Calculated properties

Formula & Symmetry & System & Functional & G_surf/G_total (ballistic, surface states having over 75% of their weight within 5 Å of the surface) [%] \\
\hline
TiSi2 & #63 & unsupported 4.96-nm-thick nanosheet with (010) faces, made, 36 atomic planes, both surfaces ending in Si 1.99 Å above the adjacent Ti plane as cut, current in the [100] direction at 300 K, from atomic-sphere projections & r2SCAN & 24 \\